First-principles data

ordered Ba<sub>1.5</sub>Sr<sub>0.5</sub>ZnWO<sub>6</sub> (space group R3m, rhombohedral) by DFT (r2SCAN) (remark: signs depend on the cell's orientation) => nonlinear optical coefficient d<sub>33</sub> -0.25 pm/V, nonlinear optical coefficient d<sub>22</sub> 0.18 pm/V, nonlinear optical coefficient d<sub>31</sub> 0.07 pm/V
ZnGaAlTe3Se (space group P1) by DFT (r2SCAN) (remark: signs depend on the cell's orientation) => nonlinear optical coefficient d<sub>13</sub> -3.69 pm/V, nonlinear optical coefficient d<sub>11</sub> -2.92 pm/V, nonlinear optical coefficient d<sub>16</sub> 2.67 pm/V, nonlinear optical coefficient d<sub>33</sub> -0.25 pm/V